Calculated properties

Within r2SCAN, an O atom (bonded to 1 In and 2 Ga; to 3 Ga without the defect; 2.75 Å from the defect) at an O vacancy holding one H (charge +1; as H on metal; the missing O was bonded to 1 In and 2 Ga; nearest metals Ga at 1.8 Å, In at 1.9 Å, Ga at 2.8 Å, Ga at 3.3 Å and Ga at 3.4 Å) in amorphous 2:3:1 indium-gallium-zinc oxide (remark: not checked against measurements; a learned potential made the glass; without the cell's charged background, about 0.2 eV higher per unit of positive charge; with the core hole its sign may differ) is found to have an initial-state O 1s core-level shift (CLS) from the mean O binding energy in the defect-free film of 0.49 eV and an initial-state O 1s core-level binding energy shift relative to the same atom in the defect-free structure of -0.06 eV.
Within r²SCAN+rVV10, stannic sulfide (P-3m1) (1T phase, [2-1-10] uniaxial tensile loading, remaining stresses relaxed to zero) is found to have a deformation energy ΔE at 15% strain in tension of 127.7 meV atom⁻¹.
A freestanding (101) thin film (t = 1.19 nm) of moly disilicide (I4/mmm) (12 atomic layers thick, terminated on each side by Si 0.99 Å above the next Mo plane before relaxation, ordered top-side F adsorption at 7.4×10¹⁴ atoms/cm², [010] transport at 300 K, resolved by projection onto atom-centered spheres) was studied in r2SCAN, where its fraction of the ballistic conductance carried by the adsorbed F atoms equals 0.3 %, its relative contribution of atomic layer 1 from the top (silicon) to the ballistic conductance equals 0.5 %, its relative contribution of atomic layer 2 from the top (molybdenum) to the ballistic conductance equals 6.6 %, its relative contribution of atomic layer 3 from the top (silicon) to the ballistic conductance equals 0.4 %, its relative contribution of atomic layer 4 from the top (silicon) to the ballistic conductance equals 0.5 % and its relative contribution of atomic layer 5 from the top (molybdenum) to the ballistic conductance equals 8.3 %.
Within r²SCAN with half a core hole, an O atom (neighbours In at 2.06 Å (which has 4 O), In at 2.21 Å (5 O), In at 2.21 Å (6 O), In at 2.37 Å (6 O); 2.76 Å from the defect) at an O vacancy (charge +2; the missing O was bonded to 4 In; nearest metals In at 2.2 Å, In at 2.4 Å, In at 2.5 Å, In at 2.5 Å and In at 3.0 Å) in amorphous In-Ga-Zn oxide (In:Ga:Zn = 3:2:1) (1 eV broadening, energy scale calibrated to ZnO's measured peak) (remark: not checked against measurements; a learned potential made the glass) is found to have an O K-edge absorption cross section at the 1st of 3 peaks of 1.01 Mb, an oxygen K-edge photoabsorption cross section at peak 2 of 3 of 1.03 Mb and a peak absorption cross section σ_peak at the oxygen K edge (3rd peak out of 3) of 0.44 Mb.
Within r²SCAN+rVV10, perovskite-type PbTiO3 in which zirconium replaces 6 of the titanium atoms in 8 formula units (single SQS, fully relaxed, space group Cc, pseudocubic a ≤ b ≤ c) (remark: not checked against measurements; the cell is polar, so this may be a frozen ferroelectric's response; includes local shifts around the defects) is found to have an ionic polarisation using formal charges of 43.3 μC cm⁻².
The etch step (*O)3Si(NH2) + HF(g) + HF(g) → (*O)2SiF(NH2) + *OH + HF(g) (HF breaking the Si-O back bond, with a second HF as the proton's relay) on α-cristobalite SiO2(101) with a surface NH2 density of 4.9 nm⁻² (1.63 nm² supercell) was studied in rev-vdW-DF2//r²SCAN+rVV10 (remark: not checked against measurements; a better way to the gas may need less; the surface is metastable, as it has a lower form), where its desorption energy of the gas-phase product equals 0.59 eV.
S on N's site next to interstitial H in wurtzite GaN (P63mc) (net spin 1 μB at charge +1 and 0 μB at charge 0, in a metastable form at charge +1) was studied in HSE06 + one-dimensional multiphonon theory (remark: one charge is never the lowest (negative U); the pair isn't bound at some charges; such values missed their lab check badly, and real capture can be far faster), where its direct multiphonon hole capture cross-section at room temperature, charge state 0 equals 8.9e-17 cm², its direct multiphonon hole capture cross-section at 150 K, charge state 0 equals 9.4e-17 cm², its direct multiphonon hole capture cross-section at 450 K, charge state 0 equals 1e-16 cm², its nonradiative hole capture coefficient at room temperature, direct multiphonon emission, for a centre initially in charge state 0 equals 9e-10 cm³/s and its activation energy of the hole capture cross section near 300 K for charge state 0 equals 0.01 eV.
Within HSE06, a Sn-on-Y substitution in C-type yttrium sesquioxide (Y site, CN = 6 (O), d_avg = 2.28 Å, M = 1 μB (q = 0), 0 μB (q = -1)) (remark: one charge is never the lowest (negative U)) is found to have a configuration-coordinate difference ΔQ between the q = 0 and q = -1 equilibrium geometries of 2.88 amu^½ Å and a largest atom displacement on changing charge state, 0/-1 of 0.32 Å.
an unsupported slab model of β-Ga2O3(010) built from 7 cation layers of the C2/m crystal (indices based on a 12.2 × 3.0 × 5.8 Å unit cell, bare surfaces) was studied in r²SCAN+rVV10 (remark: not checked against measurements), where its mean interplanar spacing of cation planes 1 and 2 over both film surfaces, indexed from each surface inwards equals 1.734 Å, its mean interplanar spacing of cation planes 2 and 3 over both film surfaces, indexed from each surface inwards equals 1.485 Å and its mean interplanar spacing of cation planes 3 and 4 over both film surfaces, indexed from each surface inwards equals 1.537 Å.
An Au-on-Ga substitution in zincblende gallium monophosphide (charge -1, spin 1/2, about Cs symmetry, nucleus: P with 4 Ga at 2.36 to 2.38 Å, 7.69 Å from the atom with the most spin, mean of 2 alike) was studied in r²SCAN on HSE06 geometries (remark: the isotropic part lacks core polarization), where its isotropic ³¹P hyperfine coupling constant equals 35.4 MHz and its ³¹P anisotropic hyperfine coupling constant b (A∥ = a + 2b) equals 9.57 MHz.
Within r²SCAN+rVV10, one CH4 molecule in a-GeSe2 (at the bottleneck of one simulation cell, centered 1.84 Å from the nearest atom of the unperturbed glass, shortest guest–host contact H···Se 2.52 Å) (remark: a learned potential made the glass; the gas only turns or shifts at the saddle; the barrier is only a lower bound for its path; a lower path may be missing) is found to have a jump length across the barrier of 0.0 Å, a maximum displacement of any glass atom between the initial and final states of the hop of 0.0 Å, an activation energy for that single hop out of the shallower well (coarser computational settings) of 0.16 eV and an energy barrier for that single jump from its lower-energy side at coarser settings of 0.16 eV.
Lu on Hf's site next to Sn on Hf's site in monoclinic HfO2 (P21/c) (charge 0, spin 1/2, about C1 symmetry, nucleus: O with 3 Hf at 2.05 to 2.13 Å, 2.76 Å from the atom with the most spin) was studied in PBEsol on HSE06 geometries (remark: the sign means little, as η is near 1), where its ¹⁷O quadrupolar coupling constant C_Q equals -0.43 MHz.
an O vacancy with added F near the interface of SiO2 on Si(001) (model 3) (5.6 Å into the amorphous SiO2 from interface 1) was studied in HSE06 (remark: one site in one model; not checked against measurements), where its E_b (>0 bound) vs. interstitial F at 5.2 Å in a-SiO2, E_F = E_VBM(Si) equals 2.94 eV, its binding energy of F relative to an interstitial F 5.2 Å into the amorphous SiO2, E_F at midgap of Si (positive = bound) equals 1.81 eV and its binding energy of F referenced to interstitial F (5.2 Å into the amorphous SiO2), Fermi energy at the CBM of Si, positive = bound equals 0.80 eV.
The band of the torsion of CH3 bonded to N (4 modes per cell) at the reacting site after the step Hf(NEtMe)4 → Hf(NEtMe)3* + NEtMe* on bare buckled-dimer Ge(100)-p(2×2) surface (1.3 nm² supercell) was studied in r²SCAN+rVV10 (remark: the product may have lower forms), where its intensity-weighted band center in the harmonic approximation equals 325 cm⁻¹ and its harmonic frequency with H replaced by D equals 280 cm⁻¹.
The O–Zn complex (O_As–Zn_Ga) in zincblende gallium monoarsenide (charge 0, atom: Zn with 3 As at 2.38 Å, part of the defect) was studied in PBEsol ΔSCF on r²SCAN geometries (remark: such values missed their lab check, which had only other elements; one k-point can split like atoms by about 0.3 eV), where its Zn 2p core-level binding energy shift relative to substitutional Zn on the Ga site in charge state -1 equals 0.70 eV.
Within PBEsol, randomly placed Rh atoms on Ti sites in TiSi2 (Fddd) (2.9 per 100 lattice sites, or 9% of the Ti sites) is found to have a density of 4.39 g/cm³ and a volumetric strain with respect to the ideal crystal with an equal number of sites (error bar of at least 0.5 percentage points) of -0.6 %.